monoclinic HfO2, N interstitial (N_i), defect charge 0, electron spin 1/2, point symmetry ~C1
functional: HSE06 hybrid DFT
sum of Hf atomic spin populations: -0.01 electrons
sum of N atomic spin populations: 0.71 electrons
sum of O atomic spin populations: 0.30 electrons